{"formula": "tetragonal Ba2Ti2Fe2As4O", "sg": "I4/mmm, #139", "xc": "r2SCAN meta-GGA", "As 4s orbital occupancy per atom": 1.7, "centre of gravity of the occupied As 4s states with respect to the Fermi energy [eV]": -11.10, "As 4p orbital occupancy per atom": 4.3, "centre of gravity of the occupied As 4p states with respect to the Fermi energy [eV]": -3.02, "O 2p orbital occupancy per atom": 4.9, "centre of gravity of the occupied O 2p states with respect to the Fermi energy [eV]": -6.49}
{"formula": "hexagonal BaZnPb", "sg": "P63/mmc, #194", "xc": "r2SCAN meta-GGA", "Ba 5p orbital occupancy per atom": 6.0, "centre of gravity of the occupied Ba 5p states with respect to the Fermi energy [eV]": -14.18, "Zn 3d orbital occupancy per atom": 10, "centre of gravity of the occupied Zn 3d states with respect to the Fermi energy [eV]": -7.56, "Pb 6s orbital occupancy per atom": 1.8, "centre of gravity of the occupied Pb 6s states with respect to the Fermi energy [eV]": -8.71}
{"formula": "monoclinic RbMgTiBr6", "sg": "C2/c, #15", "xc": "r²SCAN+U+rVV10", "Rb 4p orbital occupancy per atom": 6.0, "band center ε_4p − E_VBM of occupied Rb states [eV]": -10.12, "Ti 3d orbital occupancy per atom": 2.4, "band center ε_3d − E_VBM of occupied Ti states [eV]": -2.07, "Br 4p orbital occupancy per atom": 5.6, "band center ε_4p − E_VBM of occupied Br states [eV]": -2.40}
{"formula": "CaRhPdSn2", "sg": "P4/nmm", "xc": "r2SCAN meta-GGA", "Rh 4d orbital occupancy per atom": 8.5, "centre of gravity of the occupied Rh 4d states with respect to the Fermi energy [eV]": -2.39, "Pd 4d orbital occupancy per atom": 9.4, "centre of gravity of the occupied Pd 4d states with respect to the Fermi energy [eV]": -3.41, "Sn 5s orbital occupancy per atom": 1.4, "centre of gravity of the occupied Sn 5s states with respect to the Fermi energy [eV]": -7.70}
{"formula": "orthorhombic CrCoAl12", "sg": "Amm2, #38", "xc": "r2SCAN meta-GGA", "Cr 3d orbital occupancy per atom": 5.7, "centre of gravity of the occupied Cr 3d states with respect to the Fermi energy [eV]": -1.62, "Co 3d orbital occupancy per atom": 8.1, "centre of gravity of the occupied Co 3d states with respect to the Fermi energy [eV]": -2.26, "Al 3p orbital occupancy per atom": 2.1, "centre of gravity of the occupied Al 3p states with respect to the Fermi energy [eV]": -4.38}
{"formula": "trigonal ordered Ba1.5Sr0.5SiO4", "sg": "P-3m1, #164", "xc": "r2SCAN meta-GGA", "Ba 5p orbital occupancy per atom": 5.9, "band center ε_5p − E_VBM of occupied Ba states [eV]": -10.74, "Si 3p orbital occupancy per atom": 0.9, "band center ε_3p − E_VBM of occupied Si states [eV]": -3.25, "O 2p orbital occupancy per atom": 5.3, "band center ε_2p − E_VBM of occupied O states [eV]": -1.78}
{"formula": "monoclinic MnMo2Se4S2", "sg": "Cc, #9", "xc": "r²SCAN+rVV10", "Mn 3d orbital occupancy per atom": 5.4, "band center ε_3d − E_VBM of occupied Mn states [eV]": -3.47, "Mo 4d orbital occupancy per atom": 5.2, "band center ε_4d − E_VBM of occupied Mo states [eV]": -2.97, "Se 4p orbital occupancy per atom": 4.2, "band center ε_4p − E_VBM of occupied Se states [eV]": -3.50}
{"formula": "monoclinic C3H4F3NO", "sg": "P21/c, #14", "xc": "r²SCAN+rVV10", "N 2p orbital occupancy per atom": 3.8, "band center ε_2p − E_VBM of occupied N states [eV]": -4.87, "F 2p orbital occupancy per atom": 5.3, "band center ε_2p − E_VBM of occupied F states [eV]": -5.52}
{"formula": "monoclinic Sr3LaPt2", "sg": "C2/m, #12", "xc": "r2SCAN meta-GGA", "La 5d orbital occupancy per atom": 2.3, "centre of gravity of the occupied La 5d states with respect to the Fermi energy [eV]": -2.40, "La 4f orbital occupancy per atom": 0.2, "centre of gravity of the occupied La 4f states with respect to the Fermi energy [eV]": -3.02, "Pt 5d orbital occupancy per atom": 9.3, "centre of gravity of the occupied Pt 5d states with respect to the Fermi energy [eV]": -3.24}
{"formula": "triclinic C16H22N2O4S", "sg": "P1, #1", "xc": "r²SCAN+rVV10", "N 2p orbital occupancy per atom": 3.7, "band center ε_2p − E_VBM of occupied N states [eV]": -4.75, "S 3p orbital occupancy per atom": 3.8, "band center ε_3p − E_VBM of occupied S states [eV]": -3.84}
{"formula": "monoclinic Pt2IrS6", "sg": "C2/m, #12", "xc": "r²SCAN+rVV10", "Pt 5d orbital occupancy per atom": 8.2, "centre of gravity of the occupied Pt 5d states with respect to the Fermi energy [eV]": -4.10, "Ir 5d orbital occupancy per atom": 7.4, "centre of gravity of the occupied Ir 5d states with respect to the Fermi energy [eV]": -2.76, "S 3p orbital occupancy per atom": 4.4, "centre of gravity of the occupied S 3p states with respect to the Fermi energy [eV]": -3.49}
{"formula": "cubic HoAu2In", "sg": "Fm-3m, #225", "xc": "r2SCAN meta-GGA", "In 5p orbital occupancy per atom": 2.5, "centre of gravity of the occupied In 5p states with respect to the Fermi energy [eV]": -3.20}